Calculated properties

open-framework silicon (Si24) (space group Cmcm), V_Si (q = 0) (site 2 of 3), 60-atom host supercell; GGA-PBEsol; theoretical ε(lowest unoccupied) − ε(highest occupied): 0.000 eV; theoretical largest energy gap near the Fermi level: 0.203 eV [lab value: undoped Si (Si24, Cmcm): band gap = 1.35 eV (quasi-direct)]
Cd2Mg2S3Se (space group Cmmm), subjected to -1% equibiaxial strain parallel to (010), a {001} plane of the underlying tetragonal lattice; WC; theoretical ε(lowest unoccupied) − ε(highest occupied): 0.000 eV
Sb4S3Te3 (space group P1), Bi_Te (site 3 of 3), site fraction 1/9; r2SCAN+D3(BJ); theoretical ε(lowest unoccupied) − ε(highest occupied): 0.000 eV
In3GaN4 (space group P-43m), Hf substituting for In, 1 in 12; GGA-PBEsol; theoretical ε(lowest unoccupied) − ε(highest occupied): 0.000 eV
Al3In2As4Sb (space group R3m), V_As (q = 0) (site 3 of 4), 30-atom host supercell; GGA-PBE; theoretical ε(lowest unoccupied) − ε(highest occupied): 0.000 eV
cubic barium zirconate, vanadium at the Zr position, site fraction 1/8; HSE06; theoretical ε(lowest unoccupied) − ε(highest occupied): 2.910 eV; net spin magnetization integrated over the cell: 1 μB; maximum local spin moment: 0.975 μB
Mo4S2Se5Te (space group P3m1); PBE+D3(BJ); theoretical ε(lowest unoccupied) − ε(highest occupied): 0.192 eV
AgInAsCl (space group I212121), Hg substituting for In, 1 in 8; PBE+D3(BJ); theoretical ε(lowest unoccupied) − ε(highest occupied): 0.000 eV